Calculated properties

The point defect P_B (site 2 of 3) in ω-tungsten diboride (1 in 32) was studied in r²SCAN, where its DOS within ~0.4 eV of E_F equals 0.279 states/eV per atom.